We ran GGA-PBEsol on triclinic ordered FeSi4As1.5P2.5 in P1 (P1 order with 47% unlike pairs) and found that its computed direct gap Eg,dir is 1.020 eV.